DFT results

## InGaZnO4 quenched into the amorphous state at 3 K ps⁻¹, O atom (bonded to 2 In, 1 Ga and 1 Zn; 3.65 Å from the defect) at interstitial H (charge +1; as a hydroxyl; nearest metals Zn at 2.5 Å, In at 2.6 Å, Ga at 2.9 Å, Zn at 2.9 Å and Zn at 3.1 Å)
LAK on r2SCAN geometries results
remark: such values missed their lab check; a learned potential made the glass; includes a lasting rearrangement of the glass
¹⁷O QCC (C_Q): -2.65 MHz